First-principles data

r²SCAN gives the (110) surface of CaZn2In2 [I4/mmm] a surface energy of 0.81 J/m². r²SCAN predicts that the (10-11) surface of 4H-BaRuO3 [P63/mmc] has a surface energy of 1.11 J/m².